First-principles data

rev-vdW-DF2 run on HCOOH on Ru(0001) with 1.3 cod nm⁻² preadsorbed, 1.59 nm² cell, cod: 1,5-cyclooctadiene finished: shortest interfacial O–Ru bond, adsorbate O to surface Ru = 2.19 Å, longest O-C bond length in the adsorbate = 1.31 Å, adsorbate C–H bond length = 1.10 Å, adsorbate O–H bond length = 1.04 Å
r2SCAN ΔSCF on r2SCAN+rVV10 geometries run on hydroxylated monoclinic HfO2(-111), with 2.3 terminal OH, 2.3 bridging OH and 2.3 H2O per nm², surface Hf atom (bonded to 6 O, and to N of the adsorbate; 1.9 Å below the adsorbate-free surface's top heavy atom) beside reacted Sn(NMe2)4 (turned into C8H25N4Sn (with H from the slab, on Hf and O)), coverage 0.76 per nm² (remark: its lab check passed, but had no case like this; other products may be lower; less sure for a transition metal in a compound) finished: Hf 4f7/2 chemical shift referenced to the substrate's own Hf 4f7/2 line = 0.06 eV, Hf 4f7/2 initial-state shift vs. the substrate line = 0.08 eV, Hf 4f7/2 XPS shift due to final-state effects, measured from the substrate's own peak = -0.02 eV
HSE06 on r2SCAN geometries run on amorphous In-Ga oxide (In:Ga = 1:2), O atom (neighbours Ga at 1.88 Å (which has 3 O), Ga at 1.96 Å (5 O), Ga at 2.13 Å (6 O), In at 2.30 Å (6 O); 3.51 Å from the defect) at an O vacancy holding one H (charge 0; as H on metal; the missing O was bonded to 1 In and 2 Ga; nearest metals Ga at 1.8 Å, Ga at 1.9 Å, In at 2.5 Å, In at 3.3 Å and Ga at 3.4 Å) (remark: a learned potential made the glass; this form is never the stable one in HSE06) finished: s-projected atomic spin population (PAW sphere) = 0.006 electrons, p spin population ρ_p inside the atom's PAW sphere = 0.045 electrons
HSE06 ΔSCF on r2SCAN geometries run on non-crystalline Ga₂O₃, Ga atom (neighbours O at 1.87, 1.93, 1.97 and 1.99 Å; H at 1.63 Å; nearest metal Ga at 3.02 Å; 1.63 Å from the defect) at interstitial H (charge -1; as H on metal; nearest metals Ga at 1.6 Å, Ga at 1.8 Å, Ga at 2.8 Å, Ga at 2.9 Å and Ga at 3.0 Å) (remark: not checked against measurements; a learned potential made the glass; usually not the lowest form at this charge; without the cell's charged background, about 0.2 eV higher per unit of positive charge) finished: Ga 2p BE shift vs. mean Ga BE of the defect-free film = -0.46 eV
PBE0-D3(BJ) run on gas-phase reaction LaCp2(hmds) → LaCp2 + hmds, hmds: bis(trimethylsilyl)amido (remark: not checked against measurements) finished: molar reaction entropy Δ_rS_m at 298 K and 1 bar = 237 J/(mol K)
RPBE on r2SCAN geometries run on tungsten carbide in #187, vacancy-mediated Ir diffusion, W-site substitutional–vacancy pair, vacancy also on the W site (remark: not checked against measurements; activation energies built on it missed their lab check) finished: migration energy in the (001) plane = 4.03 eV, upper bound on the barrier to 3D long-range migration, E_m = 4.23 eV, maximum saddle-point energy of the dopant-moving jumps, with the lowest dopant–vacancy pair as zero = 4.03 eV
r2SCAN molecular dynamics run on gallium antimonide in #216, recoil event initiated on the gallium sublattice, E_PKA = 6.31 eV, single run, coordination 4 Sb, 144-atom box, 0 K, recoil angle ≈3° to [-1-1-1] and 68° to a PKA-to-neighbor bond vector, impact parameter b = 2.3 Å for Sb 4.5 Å ahead finished: distance between the recoiling atom and its original site 650.3 fs into the recoil = 5.35 Å
r2SCAN+rVV10 run on ZnF₂ (110) with one ZnF₂ unit added, ligand transfer F* + SiHCl(CH3)2 → Cl* + SiHF(CH3)2, which hands Cl to the added Zn atom (originally bonded to 5 F), periodic surface cell, 1.65 nm² in area (remark: not checked against measurements) finished: adsorption energy before reaction (negative if bound) = -1.09 eV, energy of reaction from the isolated reactants to the adsorbed products, without desorption = -1.50 eV, net reaction energy including product desorption, relative to the separated reactants, for the lowest-energy surface form found = -0.80 eV
harmonic transition-state theory on r2SCAN+rVV10//rev-vdW-DF2 run on the reaction Cu(Me-amd)* → Cu* + Me-amd* on Al/Cu-terminated η2-CuAl(001) (axes b < c < a), Me-amd: N,N'-dimethylacetamidinate (remark: the same calculation in rev-vdW-DF2 missed its lab check on barriers) finished: log10(k_1/s⁻¹), forward step, T = 200 °C = 5.6, log10(k_1/s⁻¹), forward step, T = 300 °C = 6.8, log10(k_1/s⁻¹), forward step, T = 400 °C = 7.7, log10 k_b (s⁻¹ per site, unit coverages) at 300 °C = 5.6, log10 of the reactive sticking coefficient at 300 °C = 0.0
r2SCAN+rVV10 on rescaled rev-vdW-DF2 geometries run on F absorbed interstitially just under the Si-terminated (112) surface of WSi₂ (tetragonal), F adlayer at 9.7 at./nm² (8 at./cell), most weakly held atom buried at its energetically preferred site 2.15–4.3 Å down, rest of the layer still on the surface (remark: the same calculation in rev-vdW-DF2 missed its lab check on pure metals; metastable, as a structure with a displaced host atom lies lower; reference state: metastable, as a structure with another adatom moved lies lower) finished: energy relative to the F adatom = 5.15 eV
ωB97M-V/SMD//B3LYP-D4 run on aqueous oxidation of the Si-H bond of Si-H at a corner of a ten-atom cage cut from silicon and capped with H, as on a (111) face (a cluster model of silicon) by H2O2 with NH3, 3 extra waters included explicitly, relative to the preassociated etchant at 1 M, multistep oxidation path (remark: this method missed its lab check) finished: ΔG of the reactant complex vs. separated reactants (25 °C) = 25.3 kJ mol⁻¹, ΔG of TS1 for Si-O bond formation at 25 °C with respect to the separate reactants = 62.0 kJ mol⁻¹, free energy ΔG of the reaction intermediate referenced to infinitely separated reactants (adduct, 25 °C) = 55.1 kJ mol⁻¹, Gibbs free energy of the product complex relative to the separated reactants at 25 °C = -376.4 kJ mol⁻¹
r2SCAN+rVV10 run on low-cristobalite SiO₂(101) carrying 4.9 single (Q³) SiOH groups per 100 Å², reaction O-SiH2(NEt2)* + NH3 → O-SiH(NH2)(NEt2)* + H2 (co-reactant's ligand exchange; following O-H* + SiH2(NEt2)2 → O-SiH2(NEt2)* + HNEt2; the grafted Si is bonded to one O of the surface), simulation box cross-sectional area: 1.63 nm2 (remark: this method missed its lab check on barriers; a higher saddle may lie on the way) finished: reaction barrier with respect to the adsorbed initial state = 1.36 eV, saddle-point energy relative to the reactant asymptote = 0.66 eV, back-reaction barrier from the surface-bound products = 1.41 eV
ωB97M-V/C-PCM//B3LYP-D4 run on aqueous cleavage of the Si-O bond of Si(OSiH3)2(CH3)-OSiH3 (a cluster model of a low-k organosilicate) by water (helped by acetic acid), with 3 extra explicit water molecules and 1 M etchant, via an associative route (remark: this method missed its lab check) finished: effective activation Gibbs energy at 25 °C (maximum rise above the lowest preceding minimum, reactants included) = 97.9 kJ mol⁻¹, log10 of the pseudo-first-order Eyring rate constant per bond in s⁻¹ at 25 °C and 1 mol/L etchant = -4.4
BEEF-vdW on rev-vdW-DF2 geometries run on clean hexagonal La₂O₃(0001) slab, ordered monolayer of the alcohol C4H10O (R-OH → RO* + H*, R = butyl, H* on a surface anion), 2-molecule cell, 2.99 molecules/nm² (remark: this kind of calculation missed its lab check; such changes were mostly too negative; includes a rearrangement of the surface) finished: Φ_coated − Φ_uncoated (step in E_vac at zero band bending) = -1.01 eV
DFT (PBEsol) run on single Cu adatom at a close-packed step on the Au(100) surface finished: relative energy of the lower-edge step site (terrace = 0) = -0.171 eV
RPBE//rev-vdW-DF2 run on the reaction SiH3N(CH3)2* → N(CH3)2* + SiH3* on Co/Si-terminated CoSi(100) precovered with 8.5 Cl per nm², 1.17 nm² cell (remark: the surface itself rearranges; the layer rearranges into a higher form than its reference, and a lower one may exist; a lower path, on which other bonds change too, may exist; only an estimate, as no saddle converged) finished: transition-state energy relative to the gas-phase reactant = 5.65 eV
r2SCAN+rVV10//rev-vdW-DF2 run on SiH₂Cl₂ adsorbate on Si-terminated Mo₃Si(110) bearing 7.4 Br atoms nm⁻², slab area 1.35 × 10⁻¹⁴ cm² per cell (remark: the same calculation in rev-vdW-DF2 missed its lab check on clean surfaces) finished: adsorbate binding energy (negative = attractive) = -0.34 eV
B2GP-PLYP-D3(BJ)//ωB97X-D3(BJ) run on the gas-phase dissociation La(OH)(OEt)2 → La(OEt)2 + OH (remark: not checked against measurements) finished: bond dissociation energy (BDE) at 0 K = 5.09 eV
HSE06-D3(BJ)//r2SCAN+rVV10 run on clean (110) surface of AlAs, reaction GaCl3(g) → GaCl2* + Cl* (dissociative adsorption; GaCl2 goes to the As atom and Cl to the Al atom) at two bonded surface atoms (bare Al and bare As), simulation box cross-sectional area: 1.36 nm2 (remark: its k-points omit Γ, so the gap may be too wide) finished: calculated gap between the highest occupied and lowest unoccupied levels of the unreacted thin slab (surface states included) = 2.20 eV, E_HOMO − E_vac of the slab before the reaction step = -6.00 eV, energy of the slab's lowest unoccupied state relative to the vacuum level before reaction = -3.80 eV
r2SCAN on HSE06 geometries run on hafnium silicate in #141, F_O-Ti_Hf, charge 0, spin 1/2, about Cs symmetry, nucleus: Ti with 7 O at 2.01 to 2.33 Å, part of the defect and with the most spin (remark: transition-metal guests' couplings missed their lab check; much of the isotropic part may be the PAW potential's error; the orbital term is left out, and may be large; in a test radical the isotropic part was over 25% off the all-electron value) finished: ⁴⁷Ti isotropic hyperfine coupling constant = 24.8 MHz
DFT (r2SCAN) run on C2/m β-Ga₂O₃ with 1.11% S substitution on the O sublattice (6.3×10²⁰ dopants/cm³), periodic charge-neutral dopants, site bordering 3 Ga (1 fourfold-coordinated), lattice of the undoped crystal from r2SCAN, no spin-orbit coupling (remark: not checked against measurements) finished: number of free carriers each dopant contributes to the host bands = 0.00
DFT (PBEsol) run on lutetium monosilicide in #63, atomic site-swapping disorder, degree of long-range order η = 0.75, 1 for perfect order, 0 for a random alloy (remark: the lattice partly rebuilt itself on relaxing; a cell changed shape, which a film might not allow; not fully relaxed) finished: closest Lu···Lu contact = 2.74 Å, d_min(Lu–Si) = 2.54 Å, closest Si···Si contact = 2.30 Å
PBE0-D3(BJ)//ωB97X-D3(BJ) run on gas-phase ligand-exchange reaction SiH₂(OCH₃)₂ + AlH₃ → SiH₃OCH₃ + AlH₂(CH₃O) (remark: not checked against measurements) finished: enthalpy change of the reaction at 298 K = -25.1 kJ mol⁻¹
r2SCAN+rVV10//rev-vdW-DF2 run on reaction Cu(hfac)2* → Cu(CF3C(O)CC(CF3)O)(hfac)* + H* on Al/Cu-terminated θ-CuAl2(101), hfac: hexafluoroacetylacetonate (remark: the same calculation in rev-vdW-DF2 missed its lab check; the surface itself rearranges; the barrier may be far too high, as the path may not begin at the reactant's lowest pose; it probably has a faster way to split) finished: transition-state energy relative to the gas-phase reactant = -2.36 eV
ωB97M-V/SMD//B3LYP-D4 with 12 explicit outer waters run on aqueous equilibrium [Bi(SO4)(H2O)6]⁺ + SO4²⁻ ⇌ [Bi(SO4)2(H2O)6]⁻, ligand, in any protonation state: sulfate (remark: this method missed its lab check; the method's mean absolute error on like measurements is 2.5 log units) finished: common logarithm of the equilibrium binding constant at 25 °C = 4.3, standard Gibbs free energy of reaction at 25 °C = -24.5 kJ mol⁻¹
r2SCAN+rVV10 run on Y-doped polar orthorhombic HfO₂ (Pca2₁) with Y on 6.25% of cation sites and charge-compensating vacancies on 1.56% of O sites, biaxially strained (0%) (001) film, single Hf₃₀Y₂O₆₃ SQS, coherent polarization reversal by exchange of the polar and nonpolar spacer layers (remark: not checked against measurements) finished: polarisation switching barrier = 66.2 meV per formula unit, E_reversed − E_initial (dopants fixed in place) = 17.0 meV per formula unit, P_sp (half the switching charge along c) = 49.2 μC/cm2
rev-vdW-DF2//r2SCAN+rVV10 run on otherwise bare anatase TiO₂(001) slab carrying 7.0 adsorbed HCl per nm², removal of one surface atom as H2O(g), periodic surface cell, 1.28 nm² in area (remark: not checked against measurements; a rebuilt layer, which a real surface needn't reach; an upper bound; the starting surface has a lower form) finished: energy required for removal at the least strongly held site found, any ligands being taken from the surface = 1.01 eV
ωB97M-V/SMD//B3LYP-D4 run on the aqueous cleavage of the Si-O bond of Si(CH3)2(OH)-OSi(OH)3 (a cluster model of a low-k organosilicate) by H3PO4 with H3O⁺, 3 further explicit waters, etchant at 1 mol/L, its parts already together, an alternative to the lowest path found, direct path with no adduct (remark: this method missed its lab check) finished: effective activation Gibbs energy at 25 °C (maximum rise above the lowest preceding minimum, reactants included) = 101.2 kJ mol⁻¹
HSE06 on r2SCAN geometries run on non-crystalline InGaZnO₄, O atom (bonded to 2 In and 1 Zn; 2.89 Å from the defect) at an O vacancy with one H 3.5 Å away (charge -1; as H on metal; the missing O was bonded to 3 In and 1 Ga; the metals nearest to the vacant site are In at 1.6 Å, In at 1.8 Å, In at 2.2 Å, Zn at 3.5 Å and Ga at 3.6 Å) (remark: such values missed their lab check; a learned potential made the glass; metals trap two of the electrons, and in HSE06 such forms are almost never as stable as charge +1) finished: ¹⁷O C_Q = 5.32 MHz
PBEsol on r2SCAN geometries run on interstitial Ru in a-SiCN:H with 21 at.% H, charge q = +3, E_F − E_VBM = E_g/2, mean of the per-cell minimum-energy sites (remark: not checked against measurements; the glass is a bond-switching model; charge or spin leaves the guest in some cells; the guest binds to a flaw of the glass in some cells; the glass settled further in some cells; this method may prefer other sites) finished: insertion energy relative to bulk Ru = 6.01 eV, solution energy relative to an isolated Ru atom = -1.76 eV
LAK on r2SCAN geometries run on amorphous In-Zn oxide (In:Zn = 1:2), O atom (bonded to 1 In and 3 Zn; 2.68 Å from the defect) at an O vacancy with one H 2.5 Å away (charge -1; as H on metal; the missing O was bonded to 1 In and 3 Zn; the metals nearest to the vacant site are In at 1.6 Å, Zn at 1.8 Å, Zn at 1.8 Å, Zn at 2.1 Å and In at 3.4 Å) (remark: such values missed their lab check; a learned potential made the glass; it may ionize in a larger cell; metals trap two of the electrons, and in HSE06 such forms are almost never as stable as charge +1) finished: ¹⁷O C_Q = -3.19 MHz
PBEsol on HSE06 geometries run on zincite (zinc oxide), Li_Zn-Li_Zn, charge -1, spin 1/2, about C1 symmetry, nucleus: Zn with 4 O at 1.95 to 1.98 Å, 1.98 Å from the atom with the most spin finished: ⁶⁷Zn quadrupolar coupling constant C_Q = 8.10 MHz, N↑ − N↓ in the atom's Voronoi cell = 0.016 electrons